DFT results

| crystal | symmetry | system | theory | remark | net magnetic moment of the simulation cell (spin only) [μB] |
|---|---|---|---|---|---|
| tetragonal Ba₃Hf₂O₇ | I4/mmm, tetragonal | Lu substituting for Hf, substitution level 1/4 | RS-DDH | doubtful | 1 |